Computed values

Au1 Ba2 Pd3 Sn4 in P-4m2, tetragonal; DFT-r2SCAN; Ba 5d projected DOS at the Fermi level (states/eV per Ba atom): 0.55; Pd 4d projected DOS at the Fermi level (states/eV per Pd atom): 0.25; Au 5d projected DOS at the Fermi level (states/eV per Au atom): 0.12; Sn 5s projected DOS at the Fermi level (states/eV per Sn atom): 0.047; Sn 5p projected DOS at the Fermi level (states/eV per Sn atom): 0.61
AuSn2Te in R-3m; r2SCAN+rVV10; 5s-projected electron count per Te site in the occupied bands: 1.8; occupied Te 5s band center relative to the Fermi level: -11.58 eV; 5p-projected electron count per Te site in the occupied bands: 4.1; occupied Te 5p band center relative to the Fermi level: -3.21 eV
Fe2Rh6Pd in C2/m; DFT-r2SCAN; Fe 3d projected DOS at the Fermi level (states/eV per Fe atom): 0.53; Rh 4d projected DOS at the Fermi level (states/eV per Rh atom): 1.15; Pd 4d projected DOS at the Fermi level (states/eV per Pd atom): 0.74
Al1 La1 S3 in Pna21, orthorhombic; DFT-r2SCAN; electron effective mass along the c axis: 1.2 m₀; effective mass of electrons along the crystallographic a axis: 1.5 m₀
Cd1 Ga2 In1 Sr1 in I-4m2, tetragonal; DFT-r2SCAN; wavelength of the reflectance dip: 410 nm; reflectance at the dip minimum: 57 %
Ba1 Ga2 Pt2 in P4/nmm, tetragonal; DFT-r2SCAN; interband ε2 at 3 eV: 8.2; interband ε2 at 5 eV: 5.5
La1 O6 Sb1 Zr1 in P-31c, trigonal; DFT-r2SCAN; ab-plane hole mass: 5.4 m₀; hole eff. mass (c direction): 6.8 m₀
ZrNiBN in P4/nmm; DFT-r2SCAN; resistivity × MFP, worst axis: 15.8 ×10⁻¹⁶ Ω m²
Al1 Mg1 Sc3 in Cmcm, orthorhombic; DFT-r2SCAN; stiffness matrix element C44: 76.1 GPa; stiffness matrix element C55: 27.1 GPa; stiffness matrix element C66: 75.7 GPa
Ca3InP in C2/m; r2SCAN+rVV10; density of states at the Fermi energy: 0.30 per eV per atom
La2OS2 in Pnma; DFT-r2SCAN; electron m* (∥ b): 0.55 m₀; electron effective mass along the c axis: 0.75 m₀; effective mass of electrons along the crystallographic a axis: 1.5 m₀
CoNiRhPt in I-4m2; DFT-r2SCAN; interband ε2 at 0.5 eV: 48; interband ε2 at 0.75 eV: 33; interband ε2 at 1 eV: 40; interband ε2 at 1.25 eV: 40; interband ε2 at 1.5 eV: 38; interband ε2 at 2 eV: 30
Ba2 O2 Se2 Sn1 in I4/mmm, tetragonal; DFT-r2SCAN; energy above the convex hull: 88 meV/atom; cohesion energy: 4.66 eV atom⁻¹; density: 6.13 g cm⁻³; formation energy with SOC: -2.075 eV atom⁻¹
Bi2 O5 S1 in P1, triclinic; DFT-r2SCAN; rigidity modulus: 32.3 GPa; Young's modulus: 79.5 GPa; ν: 0.23; density: 7.58 g cm⁻³; incompressibility K: 47.6 GPa; elastic anisotropy (universal index): 0.74
Ga1 Pt2 Sc4 in R-3m, rhombohedral; DFT-r2SCAN; interband ε2 at 3 eV: 9.2; interband ε2 at 5 eV: 11
Au1 Ba6 N1 P2 in P21/c, monoclinic; r2SCAN+rVV10; density of states at the Fermi level with spin-orbit coupling: 0.15 per eV per atom
Mg1 Sc5 Zr4 in P4/mmm, tetragonal; DFT-r2SCAN; Bader volume averaged over Sc sites: 15.6 Å3; Bader volume averaged over Mg sites: 26.8 Å3; Bader volume averaged over Zr sites: 33.3 Å3
Fr2 S3 Zn2 in C2/m, monoclinic; r2SCAN+rVV10; b-axis hole effective mass: 0.62 m₀; mh at 13° to the (001) plane normal: 6.0 m₀
Ac1 Ce1 Cs2 S4 in P2/m, monoclinic; r2SCAN+rVV10; energy separation to the next valence band of the same spin: 1.89 eV; energy distance to the opposite-spin VBM: 1.96 eV
NaHg2F5 in Cmcm; DFT-r2SCAN; splitting of the top two valence bands: 0.12 eV
Ca3 P4 Pd4 in Pmmm, orthorhombic; DFT-r2SCAN; real part of the dielectric function at 633 nm: -0.42; imaginary part of the dielectric function at 633 nm: 9.4
Ge2 Ir4 Si2 Zr3 in Immm, orthorhombic; DFT-r2SCAN; dNN(Ir–Ge): 2.43 Å; dNN(Ir–Si): 2.46 Å; dNN(Zr–Ge): 2.86 Å; dNN(Zr–Si): 2.86 Å
Ce1 Cu2 K1 P2 in P-3m1, trigonal; DFT-r2SCAN; wavelength of the reflectance dip: 470 nm; reflectance at the dip minimum: 34 %
SrAg3Bi2 in C2/m; r2SCAN+rVV10; 4d-projected electron count per Ag site in the occupied bands: 9.9; occupied Ag 4d band center relative to the Fermi level: -4.98 eV; 6s-projected electron count per Bi site in the occupied bands: 1.9; occupied Bi 6s band center relative to the Fermi level: -11.23 eV; 6p-projected electron count per Bi site in the occupied bands: 4.1; occupied Bi 6p band center relative to the Fermi level: -2.77 eV